[DFT (r2SCAN)] Sc5Mg2Co2Pd (P4/mbm, tetragonal): states at the Fermi level = 0.68 per eV per atom
[r²SCAN+rVV10] Sr2Ag4SnBi3 (P-4m2, tetragonal): states at the Fermi level = 0.28 per eV per atom